At the r2SCAN+rVV10 level, Fm-3m TaN(100) on P63/mmc Zr2N2S(0001) shows a shortest distance across of 2.11 Å and an interface dipole of -1.05 eV.